Computed values

Compound, System, Functional, Remark, P.E. w.r.t. the resting slab and a non-interacting projectile [eV]
"F/Si(100)-(2×1) (two F per dimer, one on each atom)", "one impact of a neutral 25 eV F atom, at the instant of maximum force on the projectile, normal incidence onto a 0 K slab, aimed 0.1 Å from the highest Si, flight line 0.59 Å from F (1.5 Å above the top) and 0.10 Å from Si (at the top)", r²SCAN, "not checked against measurements; one trajectory, not a mean", 7.18